| compound | space group | functional | remark | energy of mixing ΔE_mix (reference states: Sn₂Sb₂Se₅ and Sn₂Sb₂Te₅, both in space group Cm) [meV per atom] |
|---|---|---|---|---|
| monoclinic Sn₂Sb₂Te₃Se₂ | #8 | B3LYP | doubtful: the cell and its end members may not have kept one structure | 26.76 |